r2SCAN+D3(BJ) gives the Sn_Ge defect in GeS2 (germanium disulphide) [P4_2/nmc] (1 in 8) a substitution energy E_sub of -0.02 eV.
r2SCAN meta-GGA gives a vanadium substitutional on titanium in TiAl2 [P6_3/mmc] (1 in 12) a density of states within about 0.4 eV of the Fermi energy of 0.430 states/eV per atom.
HSE06 hybrid DFT predicts that CeCuAl [P-62m] has a density of states within about 0.2 eV of the Fermi energy of 0.452 states/eV per atom, an electron spin polarization in an energy window around E_F of 5.52 % and a largest atomic spin magnetic moment of 0.997 μ_B.
r2SCAN meta-GGA predicts that ordered Hf0.25Zr0.75Co [Pmmm] has a density of states within about 0.4 eV of the Fermi energy of 1.104 states/eV per atom.
OFR2 predicts that the V_Hf^0 defect in ScHfCo4 [F-43m] (24-atom cell, from the pure elements) (remark: doubtful: it includes the strain energy of another functional's geometry) has an E_form of 1.89 eV.
HLE16 predicts that a neutral S vacancy (site 7 of 10) in ZrTi2Sn2S10 [P3m1] (45-atom cell) has a calculated max. energy gap near E_F of 0.207 eV and a calculated energy of the lowest unoccupied state relative to the highest occupied state of 0.207 eV.
OFR2 predicts that the V_Si^0 defect (site 3 of 5) in SnSi5 [Cmc2_1] (36-atom cell, Sn-rich) (remark: doubtful: it includes the strain energy of another functional's geometry) has an E_form of 3.24 eV.
HSE06 hybrid DFT gives Cs substituting for Ba (7-fold site) in Ba2MgAs2 [Cmc21] (1 in 12) (remark: doubtful: the k-mesh, or the interpolation on it, may be too coarse) a calculated max. energy gap near E_F of 1.420 eV.
GGA-PBEsol gives the (010) surface of CuGa2AsSe2 [Cmc21] (10.3 Å film) a conduction band minimum below the vacuum level of 4.07 eV.
N12 gives ZrCuGe [I4/mmm] a density of states within about 0.4 eV of the Fermi energy of 0.337 states/eV per atom.
r2SCAN meta-GGA gives the (100) face of LaPtRhGe2 [P4/nmm] (6.4 Å film) an electron work function of 3.97 eV.
r2SCAN meta-GGA gives the (110) face of Pd3AuZn4 [P4/mmm] (8.2 Å film) an average nearest-neighbour interatomic distance of 2.611 Å, a slab thickness d between the centres of the outermost atoms of 6.282 Å and a minimum interatomic distance of 2.540 Å.
r2SCAN meta-GGA gives the (10-11) face of SrAs2O6 [P6_3/mcm] (3.9 Å film) a surface energy of 0.69 J/m².
PBEsol+DMFT gives the In_Cr^0 defect in InCrO3 [R-3] (40-atom cell) a largest paramagnetic-state d-shell local moment at long times of 2.931 μ_B and a maximum instantaneous local moment of a d shell of 3.065 μ_B.
r2SCAN meta-GGA predicts that the V_P^0 defect (site 2 of 2) in ordered In0.5Ga0.5P0.75As0.25 [Amm2] (32-atom cell, from the pure elements) has an E_form of 2.69 eV.
optPBE-vdW gives the (001) face of CoAl12 [Im-3] (11.1 Å film) (remark: doubtful: it includes the strain energy of another functional's geometry) a surface energy of 0.96 J/m².
r2SCAN+rVV10 predicts that the Br_S defect (site 1 of 2) in a sheet of ZrTiSnS6 (1 in 24) has a largest atomic spin magnetic moment of 0.153 μ_B.
GGA-PBEsol predicts that the V_O^0 defect (site 2 of 3) in KTaO3 (potassium metatantalate) [C2/m] (30-atom cell) (remark: doubtful: differences from other cells or methods may come from unequal k-meshes, smearings or other settings) has a largest atomic spin magnetic moment of 0.375 μ_B.
GGA-PBEsol predicts that CoPtCu2 [I4/mmm] has a formation energy per atom of 0.05 eV/atom.
r2SCAN meta-GGA gives the Co_Zn defect in Ti2ZnN [P6_3/mmc] (1 in 8) a substitution energy E_sub of 0.95 eV.
GGA-PBEsol predicts that a neutral Ga-on-Al antisite (site 2 of 3) in Ga3Al4BN8 [Cm] (32-atom cell, from the pure elements) has an E_form of 1.85 eV.
DFT-LDA predicts that the (10-10) surface of Zr2N [P-3m1] (14.1 Å film) has an electron work function of 2.52 eV.
GGA-PBEsol gives a neutral Ga vacancy in Sc2CuGa2 [P4/mbm] (30-atom cell) a density of states within about 0.4 eV of the Fermi energy of 0.675 states/eV per atom.
PBEsol+DMFT gives Sr2Mn3As2O2 [I4/mmm] a largest paramagnetic-state d-shell local moment at long times of 4.366 μ_B and a maximum instantaneous local moment of a d shell of 4.439 μ_B.